DFT-r2SCAN run on F-43m phase of GaSb with Te-for-Sb substitution at 6.25% of the Sb positions (doping level 1.1×10²¹ cm⁻³), ordered array of neutral impurities with -43m local symmetry, at the pure host's r2SCAN+rVV10 lattice parameters (remark: not checked against measurements) finished: mean Te nearest-neighbour bond length = 2.733 angstrom, deviation of the tellurium position from the ideal site = 0.00 angstrom, mean nearest-neighbour distance at the substitution site in the pristine host = 2.643 angstrom
DFT-r2SCAN run on F-43m AlSb host with tellurium incorporated at 3.12% of the antimony lattice positions (5.4×10²⁰ cm⁻³), ordered array of neutral impurities with -43m local symmetry, at the pure host's r2SCAN+rVV10 lattice parameters (remark: not checked against measurements) finished: mean Te nearest-neighbour bond length = 2.756 angstrom, deviation of the tellurium position from the ideal site = 0.00 angstrom, mean nearest-neighbour distance at the substitution site in the pristine host = 2.667 angstrom